Neutral Mg on the Si site in a sheet of MgSnSi2O6 (supercell of 30 atoms) was studied in PBEsol (remark: doubtful), where its electron affinity equals 4.53 eV.
the Ba2AuN (11-20) surface (R-3m) (10.0-Å-thick slab) was studied in PBEsol, where its electron affinity equals 2.29 eV.
Within HSE06, the FrRhF6 (11-20) surface (R-3) (12.0-Å-thick slab) (remark: doubtful: the cell isn't fully relaxed) is found to have an electron affinity of 7.22 eV.
the BaAu2GeTe4 (010) surface (I222) (4.0-Å-thick slab) was studied in optPBE-vdW, where its electron affinity equals 4.07 eV.
The (110) surface of SnPtO4 (I41md) (11.6 Å film) was studied in HISS+SOC, where its electron affinity equals 5.86 eV.
An atomically thin sheet of HfSSe (C2/m) (1 ML) was studied in HSE06+D3(BJ), where its electron affinity equals 4.95 eV.
Within r²SCAN+D4, the Cs3F2Cl (11-20) surface (P-3m1) (11.0-Å-thick slab) is found to have an electron affinity of 0.57 eV.
An atomically thin sheet of HfS3 (hafnium trisulphide) was studied in HSE06, where its electron affinity equals 4.67 eV.
Within SOGGA, the (010) surface of Pb5Sn2S7 (P-1) (13.0 Å film) is found to have an electron affinity of 3.53 eV.
A neutral Ge monovacancy in a sheet of AlGeTe3 (supercell of 40 atoms) was studied in HSE06 (remark: doubtful), where its electron affinity equals 5.54 eV.
An atomically thin sheet of Sn3GeSSe7 (Cm) (2-layer-thick film) was studied in rVV10 (remark: doubtful), where its electron affinity equals 5.73 eV.
the GdBiO4 (001) surface (P21/c) (7.7-Å-thick slab) was studied in r2SCAN, where its electron affinity equals 5.24 eV.
Within rev-vdW-DF2, an atomically thin sheet of BiSbSeTe2 (R-3m) (3-layer-thick film) (remark: doubtful) is found to have an electron affinity of 4.78 eV.
Within WC, the ordered Cd0.4Zn0.6S (010) surface (Cm) (3.9-Å-thick slab) is found to have an electron affinity of 3.48 eV.
A neutral Te vacancy (site 2 of 6) in a sheet of InGa2Te3 (36-atom cell) was studied in r²SCAN-L (remark: doubtful), where its electron affinity equals 3.76 eV.
the Cs3RbNa2As2 (11-20) surface (P3m1) (10.8-Å-thick slab) was studied in WC, where its electron affinity equals 1.41 eV.